{"compound": "tetragonal AlPS4 (aluminium thiophosphate)", "space_group": "No. 112", "method": "r²SCAN+rVV10", "theoretical density [g/cm3]": 2.14, "ΔE vs. competing phases [meV per atom]": -16, "cohesive energy E_c [eV/atom]": 3.95}
{"compound": "cubic Hg3Te2F2", "space_group": "No. 199", "method": "r²SCAN", "theoretical density [g/cm3]": 8.23, "cohesive energy E_c [eV/atom]": 1.91}